Calculated properties

formula, system, functional, remark, result
monoclinic HfO2(010) between Mo(110) electrodes with 5.6 more O per nm², "Ti on Hf's site (3.2 Å into the monoclinic HfO2(010) from the electrode's outer plane; nearest its centre are Ti at 0.0 Å, O at 1.9 Å and O at 1.9 Å) in a stack", PBEsol on r2SCAN geometries, atoms' shifts narrowly missed their lab check; one small model of the interface, "mean initial-state O 1s core-level shift (CLS) in binding energy due to the defect for 2 atoms at 1.9 Å from its centre 0.15 eV; defect-induced initial-state O 1s core-level shift for one atom 2.0 Å from the defect center -0.03 eV; defect-induced O 1s core-level binding energy shift (initial-state approximation, single atom at 2.1 Å from the defect centre, lower-valued of 2 groups there) -0.09 eV; mean initial-state O 1s core-level shift (CLS) in binding energy due to the defect for 2 atoms at 2.1 Å from its centre (higher in value of 2 inequivalent sets there) 0.01 eV; defect-induced initial-state O 1s core-level shift for one atom 2.3 Å from the defect center -0.14 eV; defect-induced initial-state Hf 4f core-level shift for one atom 3.2 Å from the defect center -0.09 eV"
nitrided SiO2 film on a 4H-SiC(11-20) substrate, "interstitial H (charge +1; 3.1 Å into the amorphous SiO2 from the interface; nearest its centre are H at 0.0 Å, O at 1.0 Å and Si at 2.3 Å) in a stack", PBEsol on HSE06 geometries, atoms' shifts narrowly missed their lab check; one small model of the interface, "defect-induced initial-state O 1s core-level shift for one atom 2.9 Å from the defect center 1.24 eV; mean initial-state O 1s core-level shift (CLS) in binding energy due to the defect for 2 atoms at 3.0 Å from its centre 1.19 eV; defect-induced initial-state O 1s core-level shift for one atom 3.1 Å from the defect center 0.70 eV; defect-induced Si 2p core-level binding energy shift (initial-state approximation, single atom at 3.3 Å from the defect centre, lower-valued of 2 groups there) 0.68 eV; initial-state Si 2p BE shift due to the defect for the atom with the higher of 2 distinct values 3.3 Å from its center 0.87 eV; defect-induced initial-state Si 2p core-level shift for one atom 3.4 Å from the defect center 0.83 eV"
TiN(001)/amorphous Al2O3/TiN(001) with an excess of 5.2 O atoms nm⁻², "Ti on Al's site (2.2 Å into the amorphous Al2O3 from the electrode's outer plane; nearest its centre are Ti at 0.0 Å, O at 1.8 Å and O at 2.0 Å) in a stack", PBEsol on r2SCAN geometries, "atoms' shifts narrowly missed their lab check; one small model of the interface; the stack has a lower, rebuilt form", "defect-induced initial-state O 1s core-level shift for one atom 1.8 Å from the defect center 1.02 eV; defect-induced O 1s core-level binding energy shift (initial-state approximation, mean of 3 atoms at 2.0 Å from the defect centre, lower-valued of 2 groups there) 0.27 eV; initial-state O 1s BE shift due to the defect for the atom with the higher of 2 distinct values 2.0 Å from its center 0.35 eV; defect-induced initial-state N 1s core-level shift for one atom 2.3 Å from the defect center 0.30 eV; defect-induced initial-state Al 2p core-level shift for one atom 2.8 Å from the defect center 0.28 eV; defect-induced Al 2p core-level binding energy shift (initial-state approximation, single atom at 3.0 Å from the defect centre, lower-valued of 2 groups there) 0.09 eV"
ZrO2/SiO2 gate stack on Si(001), "Si dangling bond (backed by three Si) (charge 0; spin moment 1 μB; 0.7 Å into the Si from the Si/SiO2 interface at the channel's lower face; nearest its centre are Si at 0.0 Å, Si at 2.3 Å and Si at 2.3 Å) in a stack", PBEsol on HSE06 geometries, atoms' shifts narrowly missed their lab check; one small model of the interface, mean initial-state O 1s core-level shift (CLS) in binding energy due to the defect for 2 atoms at 3.7 Å from its centre -0.03 eV; defect-induced initial-state Si 2p core-level shift for one atom 3.7 Å from the defect center -0.02 eV; mean initial-state Si 2p core-level shift (CLS) in binding energy due to the defect for 3 atoms at 3.8 Å from its centre -0.05 eV; mean initial-state Si 2p core-level shift (CLS) in binding energy due to the defect for 2 atoms at 4.0 Å from its centre -0.02 eV
a-ZrO2/a-Al2O3 stack, "O vacancy (charge +1; spin moment 1 μB; 0.1 Å into the amorphous Al2O3 from the interface; nearest its centre are O at 0.3 Å, Al at 1.8 Å and Zr at 2.1 Å) in a stack", PBEsol on HSE06 geometries, atoms' shifts narrowly missed their lab check; one small model of the interface; atoms move off their sites; the defect has rebonded away from its first site, defect-induced initial-state O 1s core-level shift for one atom 3.3 Å from the defect center 0.26 eV; defect-induced initial-state O 1s core-level shift for one atom 3.4 Å from the defect center 0.17 eV; defect-induced initial-state O 1s core-level shift for one atom 3.5 Å from the defect center 0.18 eV; defect-induced initial-state Al 2p core-level shift for one atom 3.5 Å from the defect center 0.17 eV; defect-induced initial-state Al 2p core-level shift for one atom 3.6 Å from the defect center 0.28 eV
a-HfO2/a-In2O3 stack, "O vacancy (charge +2; at the interface; nearest its centre are O at 1.9 Å, O at 2.0 Å and O at 2.3 Å) in a stack", PBEsol on HSE06 geometries, atoms' shifts narrowly missed their lab check; one small model of the interface; includes a wider rearrangement of the stack, "initial-state ΔBE(O 1s) due to the defect (single atom, highest ΔBE of 3 site types 3.3 Å from defect center) 0.35 eV; defect-induced initial-state O 1s core-level shift for one atom 3.4 Å from the defect center 0.11 eV; defect-induced initial-state O 1s core-level shift for one atom 3.5 Å from the defect center 0.34 eV; defect-induced initial-state O 1s core-level shift for one atom 3.6 Å from the defect center 0.02 eV; defect-induced initial-state In 3d core-level shift for one atom 3.8 Å from the defect center 0.38 eV"
interface model of orthorhombic Hf0.5Zr0.5O2(100) on a-SiO2, "O vacancy with added 2 H (charge 0; 0.3 Å into the amorphous SiO2 from the interface; nearest its centre are H at 1.4 Å, O at 1.5 Å and O at 1.8 Å) in a stack", PBEsol on HSE06 geometries, atoms' shifts narrowly missed their lab check; one small model of the interface; the alloy is an ordered stand-in; atoms move off their sites, "defect-induced initial-state O 1s core-level shift for one atom 4.1 Å from the defect center 0.10 eV; defect-induced initial-state O 1s core-level shift for one atom 4.3 Å from the defect center -0.16 eV; defect-induced initial-state Si 2p core-level shift for one atom 4.4 Å from the defect center 0.17 eV; defect-induced O 1s core-level binding energy shift (initial-state approximation, single atom at 4.5 Å from the defect centre, lower-valued of 2 groups there) 0.05 eV; initial-state O 1s BE shift due to the defect for the atom with the higher of 2 distinct values 4.5 Å from its center 0.35 eV; defect-induced initial-state Si 2p core-level shift for one atom 5.2 Å from the defect center 0.16 eV"
m-HfO2(010) between W(110) electrodes, "Si on Hf's site (2.8 Å into the monoclinic HfO2(010) from the electrode's outer plane; nearest its centre are Si at 0.0 Å, O at 1.7 Å and O at 1.8 Å) in a stack", PBEsol on r2SCAN geometries, atoms' shifts narrowly missed their lab check; one small model of the interface; includes a wider rearrangement of the stack; atoms move off their sites, "defect-induced initial-state O 1s core-level shift for one atom 1.7 Å from the defect center 0.19 eV; defect-induced initial-state O 1s core-level shift for one atom 1.8 Å from the defect center 0.27 eV; defect-induced O 1s core-level binding energy shift (initial-state approximation, single atom at 1.9 Å from the defect centre, lower-valued of 2 groups there) 0.06 eV; initial-state O 1s BE shift due to the defect for the atom with the higher of 2 distinct values 1.9 Å from its center 0.94 eV; defect-induced initial-state W 4f core-level shift for one atom 2.7 Å from the defect center 0.34 eV; defect-induced initial-state Hf 4f core-level shift for one atom 3.2 Å from the defect center 0.09 eV"
amorphous HfO2 on amorphous SiO2, "O vacancy with added 2 F (charge 0; 0.5 Å into the amorphous HfO2 from the interface; nearest its centre are Hf at 1.3 Å, O at 1.4 Å and F at 1.8 Å) in a stack", PBEsol on HSE06 geometries, atoms' shifts narrowly missed their lab check; one small model of the interface; includes a wider rearrangement of the stack, defect-induced initial-state O 1s core-level shift for one atom 4.5 Å from the defect center 0.09 eV; defect-induced initial-state O 1s core-level shift for one atom 4.7 Å from the defect center 0.40 eV; defect-induced initial-state O 1s core-level shift for one atom 5.0 Å from the defect center 0.05 eV; defect-induced initial-state O 1s core-level shift for one atom 5.1 Å from the defect center 0.16 eV; defect-induced initial-state Si 2p core-level shift for one atom 5.4 Å from the defect center 0.26 eV; defect-induced initial-state Hf 4f core-level shift for one atom 5.5 Å from the defect center 0.64 eV
a-Al2O3/a-InGaZnO4 stack, "O vacancy with added S (charge +2; 0.7 Å into the amorphous InGaZnO4 from the interface; nearest its centre are S at 0.0 Å, O at 1.7 Å and In at 2.4 Å) in a stack", PBEsol on HSE06 geometries, atoms' shifts narrowly missed their lab check; one small model of the interface; includes a wider rearrangement of the stack; atoms move off their sites, defect-induced initial-state O 1s core-level shift for one atom 1.7 Å from the defect center 1.91 eV; defect-induced initial-state In 3d core-level shift for one atom 2.4 Å from the defect center 0.61 eV; defect-induced initial-state O 1s core-level shift for one atom 2.6 Å from the defect center 0.96 eV; defect-induced initial-state Zn 2p core-level shift for one atom 2.6 Å from the defect center 0.46 eV; defect-induced initial-state Ga 2p core-level shift for one atom 2.6 Å from the defect center 0.39 eV; defect-induced initial-state O 1s core-level shift for one atom 2.9 Å from the defect center -0.25 eV